polar orthorhombic (Pca21) ZrO2 with Mg on 6.25% of the cation sites and Mo on 6.25% of the cation sites, stress-free, one quasi-random Zr28Mg2Mo2O64 cell, single domain, axis 1 the long one and 3 along the polarization as counted from fluorite; r2SCAN meta-GGA (remark: not checked against measurements); elastic stiffness constant C11 253 GPa; elastic stiffness constant C22 346 GPa; elastic stiffness constant C33 350 GPa; elastic stiffness constant C23 105 GPa; elastic stiffness constant C13 60 GPa; elastic stiffness constant C12 88 GPa
polar orthorhombic (Pca21) Hf0.25Zr0.75O2 with Gd on 6.25% of the cation sites and compensating vacancies on 1.56% of the O sites, stress-free, one quasi-random Zr23Hf7Gd2O63 cell, single domain, axis 1 the long one and 3 along the polarization as counted from fluorite; r2SCAN+rVV10 (remark: not checked against measurements); elastic stiffness constant C11 363 GPa; elastic stiffness constant C22 372 GPa; elastic stiffness constant C33 366 GPa; elastic stiffness constant C23 122 GPa; elastic stiffness constant C13 112 GPa; elastic stiffness constant C12 145 GPa